{"formula": "HfO₂ (amorphous, surface OH: 6.7 nm⁻²)", "case": "band of the bend of OH bonded to two Hf (the 5th highest in wavenumber of 6 such; one mode per cell), 1.2 nm² cell", "xc": "rev-vdW-DF2", "remark": "such values missed their lab check in r2SCAN+rVV10; one small patch, and a learned potential made the glass", "harmonic wavenumber [cm^-1]": 646}
{"formula": "SiO₂ (amorphous, surface OH: 4.1 nm⁻²)", "case": "band of the bend of OH bonded to Si (the 2nd highest in wavenumber of 3 such; one mode per cell) at the reacting site before the step O-H* + SiMe3(NC4H8) → O-SiMe2(NC4H8)* + CH4, 1.5 nm² cell", "xc": "DFT-PBEsol", "remark": "such values missed their lab check in r2SCAN+rVV10; one small patch, and a learned potential made the glass", "harmonic wavenumber [cm^-1]": 908}
{"formula": "bare Ru(0001) surface", "case": "band of the umbrella of CH3 bonded to Si (2 modes per cell) at the reacting site after the step SiMe3* → SiMe2* + Me* (earlier: SiMe3(NMe2) dissociates at its bond to NMe2), 1.0 nm² cell", "xc": "DFT-PBEsol", "remark": "such values missed their lab check in r2SCAN+rVV10; the product may have lower forms", "intensity-weighted band center in the harmonic approximation [cm^-1]": 1195}
{"formula": "β-Si₃N₄(10-10) surface terminated with 4.5 NH₂ and 4.5 NH per nm²", "case": "band of the N-H stretch of NH bonded to two Si (5 modes per cell) at the reacting site before the step N-H* + HfCl4 → N-HfCl3* + HCl, 1.3 nm² cell", "xc": "r²SCAN+rVV10", "remark": "such values missed their lab check in r2SCAN+rVV10", "intensity-weighted band center in the harmonic approximation [cm^-1]": 3523, "anharmonicity-corrected wavenumber (Morse model) [cm^-1]": 3365, "harmonic vibrational frequency upon H-to-D isotopic substitution [cm^-1]": 2574}